First-principles data

At the HSE level, TlSn$_2$Cl$_5$ (thallium tin chloride) (space group I4/mcm) shows a computed band gap of 3.75 eV.